Simulation summary

Calculations on ScGaBi2S6 (space group Pm) with DFT (PBEsol) yield a vL (polycrystal) of 3.417 km/s, an aggregate shear-wave velocity VS of 1.803 km/s and an elastic-constant Debye temperature TD of 208.0 K. Calculations on Pt8PdAu3 (space group C2/m) with DFT (PBEsol) yield a vL (polycrystal) of 3.986 km/s, an aggregate shear-wave velocity VS of 1.668 km/s and an elastic-constant Debye temperature TD of 225.4 K. Calculations on ZrTiTa10 (space group C2/m) with r2SCAN meta-GGA yield a vL (polycrystal) of 4.140 km/s, an aggregate shear-wave velocity VS of 1.940 km/s and an elastic-constant Debye temperature TD of 246.7 K. Calculations on Ir7In (space group Fm-3m) with DFT (PBEsol) yield a vL (polycrystal) of 5.259 km/s, an aggregate shear-wave velocity VS of 2.946 km/s and an elastic-constant Debye temperature TD of 399.7 K. Calculations on Nb3CON (space group Imm2) with DFT (PBEsol) yield a vL (polycrystal) of 7.955 km/s, an aggregate shear-wave velocity VS of 4.482 km/s and an elastic-constant Debye temperature TD of 658.0 K. Calculations on Sr2PdPtAg2Ge4 (space group C222) with HSE06 hybrid DFT yield a vL (polycrystal) of 3.980 km/s, an aggregate shear-wave velocity VS of 2.084 km/s and an elastic-constant Debye temperature TD of 252.9 K. With MACE-MPA-0 (machine-learned potential), we obtain for MgAu4Sn (space group F-43m) a vL (polycrystal) of 2.769 km/s, an aggregate shear-wave velocity VS of 0.819 km/s and an elastic-constant Debye temperature TD of 101.2 K. Calculations on Sc6Ga2C (space group Fm-3m) with r2SCAN meta-GGA yield a vL (polycrystal) of 6.225 km/s, an aggregate shear-wave velocity VS of 3.754 km/s and an elastic-constant Debye temperature TD of 459.5 K. Calculations on Ca4N4SeS (space group C2) with DFT (PBEsol) yield a vL (polycrystal) of 5.316 km/s, an aggregate shear-wave velocity VS of 2.887 km/s and an elastic-constant Debye temperature TD of 370.0 K. With MACE-MPA-0 (machine-learned potential), we obtain for Cd6HfO8 (space group Fm-3m) a vL (polycrystal) of 4.700 km/s, an aggregate shear-wave velocity VS of 2.356 km/s and an elastic-constant Debye temperature TD of 323.4 K. With DFT (PBEsol), we obtain for Zr2MnCo6Sn3 (space group Immm) a vL (polycrystal) of 5.585 km/s, an aggregate shear-wave velocity VS of 2.998 km/s and an elastic-constant Debye temperature TD of 410.9 K. Calculations on Mn2OsSn (space group F-43m) with PET-OMat-S (machine-learned potential) yield a vL (polycrystal) of 3.037 km/s, an aggregate shear-wave velocity VS of 1.761 km/s and an elastic-constant Debye temperature TD of 236.1 K.